| compound | space group | case | method | remark | result |
|---|---|---|---|---|---|
| MgCoF5 | C2/c, No. 15 | - | PBEsol+DMFT | not the ground state | max. long-lived d moment (PM state) 3.807 Bohr magnetons; largest instantaneous d-electron local moment 3.829 Bohr magnetons |
| Fe2NiB2 | P4/mbm, No. 127 | - | PBEsol+DMFT | - | max. long-lived d moment (PM state) 0.804 Bohr magnetons; largest instantaneous d-electron local moment 1.885 Bohr magnetons |
| Ti4Cu2O | Fd-3m, No. 227 | - | PBEsol+DMFT | - | max. long-lived d moment (PM state) 0.431 Bohr magnetons; largest instantaneous d-electron local moment 1.687 Bohr magnetons |
| (10-10)-oriented MnHfF6 surface | R-3, No. 148 | 6.7 Å thick film | PBEsol+DMFT | - | max. long-lived d moment (PM state) 4.924 Bohr magnetons; largest instantaneous d-electron local moment 4.931 Bohr magnetons |
| MgPdCuO4 | Imma, No. 74 | neutral Pd monovacancy (V_Pd), 28-atom supercell | PBEsol+DMFT | - | max. long-lived d moment (PM state) 1.687 Bohr magnetons; largest instantaneous d-electron local moment 1.760 Bohr magnetons |
| Rh2Ni | P-3m1, No. 164 | - | PBEsol+DMFT | - | max. long-lived d moment (PM state) 0.323 Bohr magnetons; largest instantaneous d-electron local moment 1.307 Bohr magnetons; quasiparticle mass renormalization 1.631 |
| FePd8 | I4/mmm | (100) surface, 8.2 Å film | PBEsol+DMFT | - | max. long-lived d moment (PM state) 3.130 Bohr magnetons; largest instantaneous d-electron local moment 3.217 Bohr magnetons |
| MoReS4 | C2/m | - | PBEsol+DMFT | - | max. long-lived d moment (PM state) 0.054 Bohr magnetons; largest instantaneous d-electron local moment 1.731 Bohr magnetons; quasiparticle mass renormalization 1.046 |
| cubic perovskite BaFeO3 | - | - | PBEsol+DMFT | - | max. long-lived d moment (PM state) 3.808 Bohr magnetons; largest instantaneous d-electron local moment 3.963 Bohr magnetons |
| Co2AlGa | Fm-3m, No. 225 | - | PBEsol+DMFT | - | max. long-lived d moment (PM state) 0.172 Bohr magnetons; largest instantaneous d-electron local moment 1.342 Bohr magnetons; quasiparticle mass renormalization 1.435 |
| CrB-type nickel monoboride | - | Br dopant on a B site (Br_B), substitution level 1/12 | PBEsol+DMFT | - | max. long-lived d moment (PM state) 0.049 Bohr magnetons; largest instantaneous d-electron local moment 1.064 Bohr magnetons |
| (110)-oriented ZrMnRh2 surface | Fm-3m, No. 225 | 8.9 Å thick film | PBEsol+DMFT | - | max. long-lived d moment (PM state) 4.067 Bohr magnetons; largest instantaneous d-electron local moment 4.149 Bohr magnetons |